DFT results

Ti$_{2}$GeSi (#11), Ga as a dilute alloying solute by DFT (r2SCAN) (remark: it replaces Ge) -> dissolution energy at saturation 0.16 eV, solute relaxation volume 0.4 Å³ per solute atom